{"formula": "antipolar orthorhombic (Pbca) ZrO2 with La on 6.25% of the cation sites and H on 3.12% of the anion sites", "case": "stress-free, one quasi-random Zr30La2O62H2 cell", "xc": "r2SCAN+rVV10", "CN_eff(H)": 2.9, "mean interatomic distance from H to its bonded neighbors [Å]": 2.119}
{"formula": "HfO₂ in the tetragonal P42/nmc structure with Y replacing 3.12% of the cations and H replacing 1.56% of the anions", "case": "zero external stress, random alloy modelled by one Hf₃₁YO₆₃H SQS", "xc": "r2SCAN+rVV10", "CN_eff(H)": 2.6, "mean interatomic distance from H to its bonded neighbors [Å]": 2.121}
{"formula": "Al- and H-doped o-HfO₂ (Pca2₁), Al on 3.12% of cation sites and H on 1.56% of anion sites", "case": "zero external stress, random alloy modelled by one Hf₃₁AlO₆₃H SQS", "xc": "r2SCAN+rVV10", "CN_eff(H)": 2.9, "mean interatomic distance from H to its bonded neighbors [Å]": 2.045}